Computed values

| formula | space group | system | functional | remark | result |
|---|---|---|---|---|---|
| thulium nickel germanide (TmNi₄Ge) | Cmmm | (010) surface plane | RPBE | - | adsorption energy of H by RPBE -0.55 eV; adsorption energy of O by RPBE -1.37 eV; adsorption energy of H less that of O by RPBE 0.82 eV |
| Bi₃SbSe₆(0001) surface | R-3m | - | RPBE | - | adsorption energy of H by RPBE 1.17 eV |
| strontium copper arsenide (SrCu₄As₂) | R-3m | (10-17) surface plane | RPBE | - | adsorption energy of H by RPBE -0.39 eV |
| strontium cobalt nitride (Sr₃CoN₃) | P6₃/m | (0001) surface plane | RPBE | - | adsorption energy of H by RPBE -0.63 eV; adsorption energy of Cl by RPBE -2.78 eV; adsorption energy of H less that of Cl by RPBE 2.15 eV |
| CeCo3Cu2 | P6/mmm | (10-10) surface | RPBE | - | adsorption energy of H by RPBE -0.86 eV |
| copper niobium telluride (CuNbTe₂) | P2₁/m | (10-1) surface plane | RPBE | - | adsorption energy of H by RPBE 0.43 eV; adsorption energy of OH by RPBE 0.11 eV; adsorption energy of H less that of OH by RPBE 0.31 eV |
| gadolinium iron boride (GdFeB₄) | Pbam | (211) surface plane | RPBE | - | adsorption energy of H by RPBE -1.21 eV |
| Zr2Ti2Co2Ga5 | P2/m | (100) surface | RPBE | - | adsorption energy of H by RPBE -0.69 eV; adsorption energy of N by RPBE -1.83 eV; adsorption energy of H less that of N by RPBE 1.14 eV |
| intermetallic Nb₃W₅(110) surface | Im-3m | - | RPBE | - | adsorption energy of H by RPBE -0.82 eV; adsorption energy of OH by RPBE -1.333 eV; adsorption energy of H less that of OH by RPBE 0.51 eV |
| Ti2NbPd | P4/mmm | (001) surface | RPBE | - | adsorption energy of H by RPBE -0.67 eV; adsorption energy of N by RPBE -2.81 eV; adsorption energy of H less that of N by RPBE 2.14 eV |
| intermetallic La₃Rh₂(10-11) surface | R-3 | - | RPBE | - | adsorption energy of H by RPBE -0.61 eV; adsorption energy of CO by RPBE -1.496 eV; adsorption energy of H less that of CO by RPBE 0.89 eV |
| corundum-type In2O3 | R-3c | - | RPBE | −0.26 eV on another face | adsorption energy of H by RPBE -0.48 eV |
| Ba2Sn | Pnma | (001) surface | RPBE | relaxed again to a volume 9% larger than its try's | adsorption energy of H by RPBE 0.02 eV; adsorption energy of OH by RPBE -1.44 eV; adsorption energy of H less that of OH by RPBE 1.46 eV |
| alpha-zinc pyrovanadate(11-1) surface | - | - | RPBE | relaxed again to a volume 10% larger than its try's | adsorption energy of H by RPBE 0.16 eV |
| L10 PdZn | P4/mmm | (101) surface | RPBE | - | adsorption energy of H by RPBE -0.04 eV |
| tungsten nickel boride (W₃NiB₃) | Cmcm | - | RPBE | - | adsorption energy of H by RPBE -0.75 eV |
| Sc3SiTe2 | C2/m | - | RPBE | - | adsorption energy of H by RPBE 0.11 eV; adsorption energy of O by RPBE -1.28 eV; adsorption energy of H less that of O by RPBE 1.39 eV |
| Hf2CuAs | P21/m | (10-1) surface | RPBE | - | adsorption energy of H by RPBE -0.371 eV |
| LuNiRu | Imma | (011) surface | RPBE | - | adsorption energy of H by RPBE -0.76 eV |
| copper mercury telluride (CuHgTe₂) | I-42d | (103) surface plane | RPBE | relaxed again to a volume 10% larger than its try's | adsorption energy of H by RPBE 0.10 eV |
| Ce₄Si₃S₁₂(11-20) surface | R3c | - | RPBE | - | adsorption energy of H by RPBE 0.35 eV |
| Sc2Fe3Al | P63/mmc | (0001) surface | RPBE | - | adsorption energy of H by RPBE -0.56 eV; adsorption energy of OH by RPBE -1.69 eV; adsorption energy of H less that of OH by RPBE 1.14 eV |
| Heusler Co2ZrSn | Fm-3m | (110) surface | RPBE | - | adsorption energy of H by RPBE -0.72 eV; adsorption energy of Cl by RPBE -1.94 eV; adsorption energy of H less that of Cl by RPBE 1.22 eV |
| intermetallic SrSn(010) surface | Cmcm | - | RPBE | - | adsorption energy of H by RPBE 0.18 eV; adsorption energy of S by RPBE -1.48 eV; adsorption energy of H less that of S by RPBE 1.66 eV |